DFT results

Task: estimate the PBE0-D3(BJ) result for the gas-phase reaction PbI2 → PbI + I.
Answer: d(Pb-I) to the leaving ligand in the reactant 2.804 Å, total Mayer-Wiberg bond order to the leaving ligand 1.08, relaxed stretching force constant of the bond being broken 124 N/m, q_Bader(leaving ligand) in the reactant -0.45 e and unrelaxed electronic dissociation energy 298 kJ/mol

Task: estimate the PBE0-D3(BJ) result for the gas-phase reaction PbI4 → PbI3 + I.
Answer: d(Pb-I) to the leaving ligand in the reactant 2.745 Å, total Mayer-Wiberg bond order to the leaving ligand 0.87, relaxed stretching force constant of the bond being broken 136 N/m, q_Bader(leaving ligand) in the reactant -0.26 e and unrelaxed electronic dissociation energy 183 kJ/mol